[r²SCAN on HSE06 geometries] monoclinic ZrO2, point defect Tc_{Zr}, net charge -3, spin quantum number 1, approx. C1 local symmetry (remark: this charge is never the stable one; the ground state is unsure): net spin on all the O atoms = 0.31 electrons, net spin on all the Tc atoms = 1.81 electrons, net spin on all the Zr atoms = -0.12 electrons